Q: What does HSE06 on r2SCAN geometries give for an In atom (bonded to 6 O; 2.71 Å from the defect) at interstitial H (charge +1; as a hydroxyl; nearest metals In at 2.7 Å, In at 2.8 Å, Zn at 2.8 Å, In at 2.9 Å and In at 3.1 Å) in amorphous In-Zn-O with In:Zn = 2:1 (remark: such values missed their lab check, which had only other elements; a learned potential made the glass)?
A: The quadrupole coupling constant C_Q of ¹¹⁵In is -273 MHz.

Q: What does LAK on r2SCAN geometries give for an In atom (bonded to 4 O; to 5 O without the defect; 2.47 Å from the defect) at an O vacancy (charge +2; the missing O was bonded to 4 In; nearest metals In at 2.0 Å, In at 2.5 Å, In at 2.9 Å, In at 3.0 Å and Zn at 3.2 Å) in amorphous In-Zn-O with In:Zn = 5:1 (remark: such values missed their lab check, which had only other elements; a learned potential made the glass; includes a lasting rearrangement of the glass)?
A: The quadrupole coupling constant C_Q of ¹¹⁵In is 183 MHz.